DFT results

rhombohedral Zn2AuCs (R-3m) was studied in DFT (PBEsol), where its electrical resistivity of a square nanowire 8 nm wide at 300 K equals 26.9 μΩ-cm.

Cu2Sb (P4/nmm) was studied in DFT (PBEsol), where its electrical resistivity of a square nanowire 8 nm wide at 300 K equals 21.1 μΩ-cm.

hexagonal BeTaB (P-6m2) was studied in DFT (PBEsol), where its electrical resistivity of a square nanowire 8 nm wide at 300 K equals 71.9 μΩ-cm.

Within DFT (PBEsol), NiAs-type ScTe (P63/mmc) is found to have an electrical resistivity of a square nanowire 8 nm wide at 300 K of 46.3 μΩ-cm.

Within DFT (PBEsol), tetragonal Ni2CoMo (I4/mmm) is found to have an electrical resistivity of a square nanowire 8 nm wide at 300 K of 28.6 μΩ-cm.

hexagonal PtBaC3 (P6/mmm) was studied in DFT (PBEsol), where its electrical resistivity of a square nanowire 8 nm wide at 300 K equals 16.2 μΩ-cm.

Within DFT (PBEsol), trigonal Cu2ZrP2 (P-3m1) is found to have an electrical resistivity of a square nanowire 8 nm wide at 300 K of 43.5 μΩ-cm.